Compound; Case; Theory; Remark; Result
slab model of the orthorhombic Pca21 HfO2 (010) surface (free-standing, 6 cation layers); polar axis along c, 1 O per surface replaced by 2 F each, per 26 Å² cell; one-shot HSE06 on r2SCAN+rVV10 orbitals and geometries; "not checked against measurements; the k-mesh can miss a band edge"; "mean ionization potential (IP) of the top and bottom surfaces 9.80 eV; average electron affinity (EA) of the top and bottom surfaces 3.62 eV; calculated energy band gap (counting any surface states) 6.18 eV"
slab model of the orthorhombic Pca21 ZrO2 (011) surface (free-standing, 7 cation layers); bulk polarization along c, pristine surfaces; one-shot HSE06 on r2SCAN+rVV10 orbitals and geometries; "not checked against measurements; it may have no barrier to the lower form; only metastable; the k-mesh can miss a band edge"; "ionization energy at the positive polar face 5.37 eV; IE of the P⁻ face 7.00 eV; P+ surface electron affinity 1.50 eV; electron affinity χ of the negatively poled surface 3.13 eV; calculated energy band gap (counting any surface states) 3.87 eV"
T-phase (P42/nmc) Hf0.5Zr0.5O2 (110) film with 6 layers of metal ions and vacuum on both sides; indexing cell: 3.6 × 3.6 × 5.2 Å, cation order: alternating Hf/Zr planes, adsorbates: none; HSE06 on r2SCAN+rVV10 geometries; "not checked against measurements; it may have no barrier to the lower form; only metastable; the k-mesh can miss a band edge"; "mean ionization potential (IP) of the top and bottom surfaces 8.16 eV; average electron affinity (EA) of the top and bottom surfaces 3.26 eV; calculated energy band gap (counting any surface states) 4.89 eV"